Computed values

formula; case; theory; remark; ⁶⁹Ga quadrupole coupling constant [MHz]; Voronoi spin population of the atom [electrons]
wurtzite GaN; P(N)–H(i) center, charge 0, spin 1/2, about Cs symmetry, nucleus: Ga with 3 N at 1.93 Å and 1 P at 2.22 Å, 2.51 Å from the atom with the most spin, mean of 2 alike; r²SCAN on HSE06 geometries; this charge is never the stable one; 3.75; 0.018